Simulation summary

At the HSE06 level, Hf on Al's site in GaAlSb2 in P-4m2 (an ordered alloy) (remark: this method missed its lab check on levels) shows a ZPL position for hole capture by a center of charge 0 of 0.79 eV, a structural relaxation energy after a defect of charge 0 captures a hole of 0.06 eV, a luminescence peak if a centre of charge 0 captures a hole radiatively of 0.73 eV and a 300 K emission peak width (FWHM) for capture of a VBM hole by the 0 charge state of 0.13 eV. According to r2SCAN+rVV10 with HSE06 band edges, Pb on Mg's site in MgZnSe2 in P-4m2 (an ordered alloy) has a ZPL energy for electron capture by the +1 charge state of 1.73 eV, a Franck-Condon shift dFC for capture of an electron by a center of charge +1 of 0.37 eV, an average phonon energy for electron capture in charge state +1 of 24 meV, a lower bound on the HR factor for electron capture at charge +1 of 15.2, a classical nonradiative multiphonon (NMP) barrier for electron capture in charge state +1 of 1.25 eV and a photoluminescence linewidth at 300 K for recombination of a conduction-band electron with the defect in charge state +1 of 0.34 eV. According to DD-RSH-CAM, lithium incorporated on the boron sublattice in c-BP has a ZPL position for hole capture by a center of charge -2 of 1.21 eV. At the DD-RSH-CAM level, rhodium incorporated on the gallium sublattice in alpha-Ga2O3 shows a ZPL energy for electron capture by the +1 charge state of 3.65 eV, a Franck-Condon shift dFC for capture of an electron by a center of charge +1 of 0.90 eV, an average phonon energy for electron capture in charge state +1 of 79 meV, a lower bound on the HR factor for electron capture at charge +1 of 11.4, a classical nonradiative multiphonon (NMP) barrier for electron capture in charge state +1 of 2.11 eV and an Eem (radiative e⁻ capture, initial charge +1) of 2.75 eV. According to r2SCAN with HSE06 band edges, nickel incorporated on the hafnium sublattice in tetragonal HfO2 (remark: this method missed its lab check on levels) has a ZPL energy for electron capture by the -1 charge state of 4.27 eV, a Franck-Condon shift dFC for capture of an electron by a center of charge -1 of 1.47 eV, an average phonon energy for electron capture in charge state -1 of 41 meV, a lower bound on the HR factor for electron capture at charge -1 of 36.3, a classical nonradiative multiphonon (NMP) barrier for electron capture in charge state -1 of 1.33 eV and a photoluminescence linewidth at 300 K for recombination of a conduction-band electron with the defect in charge state -1 of 0.71 eV. At the HSE06 level, carbon incorporated on the zinc sublattice in MgZn7Se8 in #216 (site 24g of an ordered alloy, 4 Se neighbours, ⟨d⟩ = 2.46 Å) shows a ZPL position for hole capture by a center of charge 0 of 1.56 eV, a structural relaxation energy after a defect of charge 0 captures a hole of 0.82 eV, a mean phonon energy Eph for capture of a hole by the 0 charge state of 22 meV, a HR factor S, lower limit (h⁺ capture, charge state 0) of 37.8, a classical energy barrier for hole capture by multiphonon emission at charge 0 of 0.17 eV and a luminescence peak if a centre of charge 0 captures a hole radiatively of 0.74 eV. At the DD-RSH-CAM level, Er on Al's site in GaAl7N8 in Cm (an ordered alloy, on the 2a site with 4 N neighbours at a mean 1.90 Å) shows a ZPL energy for electron capture by the +1 charge state of 5.28 eV, a Franck-Condon shift dFC for capture of an electron by a center of charge +1 of 0.77 eV, an average phonon energy for electron capture in charge state +1 of 69 meV, a lower bound on the HR factor for electron capture at charge +1 of 11.1, a classical nonradiative multiphonon (NMP) barrier for electron capture in charge state +1 of 6.66 eV and an Eem (radiative e⁻ capture, initial charge +1) of 4.52 eV. At the r2SCAN with HSE06 band edges level, bismuth incorporated on the germanium sublattice in tetragonal GeO2 (remark: this method missed its lab check on levels) shows a ZPL position for hole capture by a center of charge 0 of 2.74 eV, a structural relaxation energy after a defect of charge 0 captures a hole of 1.01 eV, a mean phonon energy Eph for capture of a hole by the 0 charge state of 85 meV, a HR factor S, lower limit (h⁺ capture, charge state 0) of 11.8, a classical energy barrier for hole capture by multiphonon emission at charge 0 of 0.75 eV and a 300 K emission peak width (FWHM) for capture of a VBM hole by the 0 charge state of 0.71 eV. At the r2SCAN with HSE06 band edges level, a platinum interstitial in tetragonal perovskite BaTiO3 (remark: the perfect host is probably unstable at 0 K; a lower state may be missing; a charge may not be stable) shows a ZPL energy for electron capture by the +3 charge state of 2.67 eV, a Franck-Condon shift dFC for capture of an electron by a center of charge +3 of 0.89 eV, an average phonon energy for electron capture in charge state +3 of 73 meV, a lower bound on the HR factor for electron capture at charge +3 of 12.2, a classical nonradiative multiphonon (NMP) barrier for electron capture in charge state +3 of 0.88 eV and a photoluminescence linewidth at 300 K for recombination of a conduction-band electron with the defect in charge state +3 of 0.64 eV. According to HSE06, lithium incorporated on the aluminum sublattice in zinc-blende AlP (remark: a charge may not be stable) has a ZPL energy for electron capture by the -1 charge state of 1.38 eV, a Franck-Condon shift dFC for capture of an electron by a center of charge -1 of 0.35 eV, an average phonon energy for electron capture in charge state -1 of 42 meV, a lower bound on the HR factor for electron capture at charge -1 of 8.2, a classical nonradiative multiphonon (NMP) barrier for electron capture in charge state -1 of 0.78 eV and an Eem (radiative e⁻ capture, initial charge -1) of 1.04 eV. At the DD-RSH-CAM level, vanadium incorporated on the carbon sublattice in 4H-SiC in #186 (Wyckoff 2a site, 4-fold coordinated by Si, mean neighbour distance 1.89 Å) (remark: this method missed its lab check on levels) shows a ZPL energy for electron capture by the +2 charge state of 1.96 eV, a Franck-Condon shift dFC for capture of an electron by a center of charge +2 of 0.37 eV, an average phonon energy for electron capture in charge state +2 of 70 meV, a lower bound on the HR factor for electron capture at charge +2 of 5.3, a classical nonradiative multiphonon (NMP) barrier for electron capture in charge state +2 of 1.70 eV and an Eem (radiative e⁻ capture, initial charge +2) of 1.59 eV. According to HSE06, a ruthenium interstitial in Al4Sb3As in #215 (ordered alloy) (remark: a lower state may be missing; this method missed its lab check on levels) has a ZPL energy for electron capture by the +1 charge state of 0.80 eV, a Franck-Condon shift dFC for capture of an electron by a center of charge +1 of 0.14 eV, an average phonon energy for electron capture in charge state +1 of 25 meV, a lower bound on the HR factor for electron capture at charge +1 of 5.5, a classical nonradiative multiphonon (NMP) barrier for electron capture in charge state +1 of 0.78 eV and an Eem (radiative e⁻ capture, initial charge +1) of 0.66 eV. At the DD-RSH-CAM level, boron incorporated on the zinc sublattice in zinc-blende ZnS (remark: a charge may not be stable; this method missed its lab check on levels) shows a ZPL position for hole capture by a center of charge 0 of 3.71 eV, a structural relaxation energy after a defect of charge 0 captures a hole of 1.16 eV, a mean phonon energy Eph for capture of a hole by the 0 charge state of 27 meV, a HR factor S, lower limit (h⁺ capture, charge state 0) of 43.0, a classical energy barrier for hole capture by multiphonon emission at charge 0 of 1.41 eV and a luminescence peak if a centre of charge 0 captures a hole radiatively of 2.55 eV. At the r2SCAN+rVV10 with HSE06 band edges level, interstitial Ar in In4AsP3 in P-43m (an ordered alloy) (remark: the carriers may be the host's own; a lower state may be missing) shows a ZPL position for hole capture by a center of charge +1 of 0.66 eV. According to r2SCAN with HSE06 band edges, bismuth incorporated on the sulfur sublattice in Zn4SeS3 in #215 (ordered alloy) (remark: this method missed its lab check on levels) has a ZPL position for hole capture by a center of charge -1 of 1.69 eV, a structural relaxation energy after a defect of charge -1 captures a hole of 0.35 eV, a mean phonon energy Eph for capture of a hole by the -1 charge state of 24 meV, a HR factor S, lower limit (h⁺ capture, charge state -1) of 14.6, a classical energy barrier for hole capture by multiphonon emission at charge -1 of 1.30 eV and a 300 K emission peak width (FWHM) for capture of a VBM hole by the -1 charge state of 0.33 eV. At the r2SCAN with HSE06 band edges level, molybdenum incorporated on the gallium sublattice in GaAl3P4 in #215 (ordered alloy) shows a ZPL position for hole capture by a center of charge 0 of 1.47 eV, a structural relaxation energy after a defect of charge 0 captures a hole of 0.21 eV, a mean phonon energy Eph for capture of a hole by the 0 charge state of 40 meV, a HR factor S, lower limit (h⁺ capture, charge state 0) of 5.1, a classical energy barrier for hole capture by multiphonon emission at charge 0 of 1.92 eV and a 300 K emission peak width (FWHM) for capture of a VBM hole by the 0 charge state of 0.27 eV. At the r2SCAN+rVV10 with HSE06 band edges level, an aluminum interstitial in Ge4SeS3 in #2 (ordered alloy) (remark: a lower state may be missing; a charge may not be stable) shows a ZPL energy for electron capture by the +2 charge state of 1.13 eV. According to DD-RSH-CAM, Pt on Ga's site in zinc-blende GaSb in F-43m (remark: an unsure finite-size correction) has a ZPL energy for electron capture by the 0 charge state of 0.67 eV, a Franck-Condon shift dFC for capture of an electron by a center of charge 0 of 0.15 eV, an average phonon energy for electron capture in charge state 0 of 16 meV, a lower bound on the HR factor for electron capture at charge 0 of 9.6, a classical nonradiative multiphonon (NMP) barrier for electron capture in charge state 0 of 0.44 eV and an Eem (radiative e⁻ capture, initial charge 0) of 0.52 eV. At the r2SCAN+rVV10 with HSE06 band edges level, nickel incorporated on the cadmium sublattice in Mg3CdTe4 in #215 (ordered alloy) (remark: this method missed its lab check on levels) shows a ZPL position for hole capture by a center of charge -1 of 1.83 eV, a structural relaxation energy after a defect of charge -1 captures a hole of 0.19 eV, a mean phonon energy Eph for capture of a hole by the -1 charge state of 29 meV, a HR factor S, lower limit (h⁺ capture, charge state -1) of 6.7, a classical energy barrier for hole capture by multiphonon emission at charge -1 of 3.53 eV and a 300 K emission peak width (FWHM) for capture of a VBM hole by the -1 charge state of 0.25 eV. According to HSE06, potassium incorporated on the niobium sublattice in B-Nb2O5 has a ZPL energy for electron capture by the -1 charge state of 2.14 eV, a Franck-Condon shift dFC for capture of an electron by a center of charge -1 of 1.32 eV, an average phonon energy for electron capture in charge state -1 of 86 meV, a lower bound on the HR factor for electron capture at charge -1 of 15.4 and a classical nonradiative multiphonon (NMP) barrier for electron capture in charge state -1 of 0.13 eV. At the r2SCAN with HSE06 band edges level, a palladium interstitial in ferroelectric LiNbO3 in #161 (remark: a lower state may be missing; an unsure finite-size correction; a charge may not be stable; the guest may have taken a host atom's site) shows a ZPL energy for electron capture by the +4 charge state of 2.53 eV, a Franck-Condon shift dFC for capture of an electron by a center of charge +4 of 1.07 eV, an average phonon energy for electron capture in charge state +4 of 63 meV, a lower bound on the HR factor for electron capture at charge +4 of 17.0, a classical nonradiative multiphonon (NMP) barrier for electron capture in charge state +4 of 0.50 eV and a photoluminescence linewidth at 300 K for recombination of a conduction-band electron with the defect in charge state +4 of 0.67 eV. At the r2SCAN+rVV10 with HSE06 band edges level, a ruthenium interstitial in 1T-HfS2 (remark: a lower state may be missing; a charge may not be stable) shows a ZPL position for hole capture by a center of charge +1 of 1.47 eV, a structural relaxation energy after a defect of charge +1 captures a hole of 0.32 eV, a mean phonon energy Eph for capture of a hole by the +1 charge state of 35 meV, a HR factor S, lower limit (h⁺ capture, charge state +1) of 9.2, a classical energy barrier for hole capture by multiphonon emission at charge +1 of 1.05 eV and a 300 K emission peak width (FWHM) for capture of a VBM hole by the +1 charge state of 0.32 eV. According to r2SCAN with HSE06 band edges, platinum incorporated on the aluminum sublattice in Ga7AlAs8 in #216 (ordered alloy) has a ZPL position for hole capture by a center of charge -1 of 0.79 eV, a structural relaxation energy after a defect of charge -1 captures a hole of 0.08 eV and a 300 K emission peak width (FWHM) for capture of a VBM hole by the -1 charge state of 0.15 eV. At the r2SCAN with HSE06 band edges level, P on O's site in MgAl2O4 spinel in Fd-3m (remark: this method missed its lab check on levels) shows a ZPL position for hole capture by a center of charge -1 of 4.13 eV, a structural relaxation energy after a defect of charge -1 captures a hole of 1.14 eV, a mean phonon energy Eph for capture of a hole by the -1 charge state of 76 meV, a HR factor S, lower limit (h⁺ capture, charge state -1) of 15.0, a classical energy barrier for hole capture by multiphonon emission at charge -1 of 1.95 eV and a 300 K emission peak width (FWHM) for capture of a VBM hole by the -1 charge state of 0.73 eV. At the HSE06 level, iridium incorporated on the aluminum sublattice in Al7BN8 in #8 (alloy with ordered site occupancy, 4b crystallographic site with 4 adjacent nitrogen atoms, 1.90 Å away on average) shows a ZPL position for hole capture by a center of charge -1 of 2.75 eV, a structural relaxation energy after a defect of charge -1 captures a hole of 0.97 eV, a mean phonon energy Eph for capture of a hole by the -1 charge state of 65 meV, a HR factor S, lower limit (h⁺ capture, charge state -1) of 14.8, a classical energy barrier for hole capture by multiphonon emission at charge -1 of 0.82 eV and a luminescence peak if a centre of charge -1 captures a hole radiatively of 1.78 eV. According to r2SCAN with HSE06 band edges, antimony incorporated on the indium sublattice in InAl3P4 in #215 (ordered alloy) has a ZPL energy for electron capture by the +2 charge state of 1.24 eV, a Franck-Condon shift dFC for capture of an electron by a center of charge +2 of 0.28 eV, an average phonon energy for electron capture in charge state +2 of 40 meV, a lower bound on the HR factor for electron capture at charge +2 of 6.9, a classical nonradiative multiphonon (NMP) barrier for electron capture in charge state +2 of 0.83 eV and a photoluminescence linewidth at 300 K for recombination of a conduction-band electron with the defect in charge state +2 of 0.31 eV. At the DD-RSH-CAM level, silver incorporated on the aluminum sublattice in InAlP2 in #115 shows a ZPL energy for electron capture by the -1 charge state of 1.34 eV, a Franck-Condon shift dFC for capture of an electron by a center of charge -1 of 0.14 eV, an average phonon energy for electron capture in charge state -1 of 31 meV, a lower bound on the HR factor for electron capture at charge -1 of 4.4, a classical nonradiative multiphonon (NMP) barrier for electron capture in charge state -1 of 2.63 eV and an Eem (radiative e⁻ capture, initial charge -1) of 1.20 eV. At the HSE06 level, gold incorporated on the germanium sublattice in cristobalite-like GeSe2 in #122 shows a ZPL position for hole capture by a center of charge -2 of 1.74 eV, a structural relaxation energy after a defect of charge -2 captures a hole of 0.27 eV, a mean phonon energy Eph for capture of a hole by the -2 charge state of 24 meV, a HR factor S, lower limit (h⁺ capture, charge state -2) of 11.2, a classical energy barrier for hole capture by multiphonon emission at charge -2 of 2.02 eV and a luminescence peak if a centre of charge -2 captures a hole radiatively of 1.48 eV. At the r2SCAN with HSE06 band edges level, platinum incorporated on the gallium sublattice in GaP shows a ZPL energy for electron capture by the 0 charge state of 1.36 eV, a Franck-Condon shift dFC for capture of an electron by a center of charge 0 of 0.15 eV, an average phonon energy for electron capture in charge state 0 of 32 meV, a lower bound on the HR factor for electron capture at charge 0 of 4.6, a classical nonradiative multiphonon (NMP) barrier for electron capture in charge state 0 of 2.49 eV and a photoluminescence linewidth at 300 K for recombination of a conduction-band electron with the defect in charge state 0 of 0.22 eV.